{"compound": "hole-induced peroxide defect (self-trapped holes, net charge +2) in amorphous InGaZnO4 generated by melt quenching at 3 K/ps", "system": "charge +2, as a peroxide ion, with O bonded to Ga at 1.99 Å, Zn at 2.00 Å, and O bonded to Ga at 1.87 Å, In at 2.18 Å", "method": "r²SCAN", "remark": "a learned potential made the glass; the holes would rather be in the valence band", "length of the O-O bond [angstrom]": 1.480, "highest harmonic wavenumber of the defect with the host atoms frozen [cm⁻¹]": 854, "mean Bader charge on those oxygen atoms [e]": -0.70}